Computed values

Formula	Space group	System	Theory	Remark	Result
bixbyite In2O3	Ia-3	N on O's site, net spin 0 μB at charge +5 and 1 μB at charge +4	r2SCAN	it has rearranged away from the named sites; an unsure charge correction; one charge would lose its carrier to a band; the same atoms are lower as another defect; from an extrapolated curve; such barriers missed their lab check, and real ones can be far lower	classical e⁻ capture barrier (CCD curve crossing, q_initial = +5) 0.31 eV; Marcus barrier for electron capture in charge state +5 0.33 eV
monoclinic hafnium oxide	-	O–H defect pair (O_i–H_i), M_tot = 1 μ_B at q = +2, M_tot = 0 μ_B at q = +1, metastable state at q = +1	DD-r²SCAN	the pair isn't bound at some charges; one vibration describes it poorly; one charge is only metastable; the host also self-traps holes; from an extrapolated curve; such barriers missed their lab check, and real ones can be far lower	E_b,p (classical, CC diagram, q = +1 before capture) 0.01 eV; Marcus barrier for hole capture in charge state +1 0.02 eV
4H-silicon carbide	-	vacancy–O defect pair (VC–OC), C_h–C_k site pair, M(q = +1) = 1 μ_B, M(q = 0) = 0 μ_B	r2SCAN	from an extrapolated curve; such barriers missed their lab check, and real ones can be far lower	classical e⁻ capture barrier (CCD curve crossing, q_initial = +1) 0.33 eV; E_b,p (classical, CC diagram, q = 0 before capture) 0.72 eV
diamond cubic silicon	Fd-3m, cubic	C–Au defect pair (C_i–Au_Si), net spin moment: 0 μB for charge -1, 1 μB for charge -2	r2SCAN	the same atoms are lower as another defect; the spin is unsure; may be a broken-symmetry spin state; one charge would lose its carrier to a band; such barriers missed their lab check, and real ones can be far lower	classical e⁻ capture barrier (CCD curve crossing, q_initial = -1) 0.07 eV; Marcus barrier for electron capture in charge state -1 0.07 eV; Marcus barrier for hole capture in charge state -2 2.45 eV